DFT results

PtTiTe4 (P-3m1), neutral V_{Te} (next to 3 Pt), 24-atom supercell, elemental reference states / HSE06+D3(BJ) (remark: doubtful: it includes the strain energy of another functional's geometry) / energy of formation: 2.44 eV
IrV3 (Fm-3m), neutral v_{Ir}, V-rich limit, 32-atom supercell / r2SCAN+SOC / energy of formation: 2.91 eV
TiHf5N6 (R32), neutral V_{Hf} (site 2 of 2), 48-atom supercell, elemental reference states / rev-vdW-DF2 (remark: doubtful: it includes the strain energy of another functional's geometry) / energy of formation: 4.70 eV
AcFBrI, neutral I-on-Br antisite in a sheet, 36-atom cell, from the pure elements / vdW-DF2 (remark: doubtful: it includes the strain energy of another functional's geometry) / energy of formation: 0.62 eV
WRhPt14 (P4/mmm), neutral Pt vacancy (site 4 of 5), 32-atom cell, from the pure elements / HSE06 hybrid DFT (remark: doubtful: it includes the strain energy of another functional's geometry) / energy of formation: 1.08 eV
ordered Hf0.75Zr0.25Ru (Pmmm), neutral H_{i}, 32-atom supercell, elemental reference states / OFR2 (remark: doubtful: it includes the strain energy of another functional's geometry) / energy of formation: 0.24 eV
Zr2CrIr2CuAl2 (P-4m2), neutral Ir vacancy (site 2 of 2), 32-atom cell, from the pure elements / r2SCAN+rVV10 (remark: doubtful: it includes the strain energy of another functional's geometry) / energy of formation: 2.85 eV
Ga5AlN6 (Pmm2), neutral F interstitial, 48-atom cell, from the pure elements / DFT (PBEsol) / energy of formation: 0.95 eV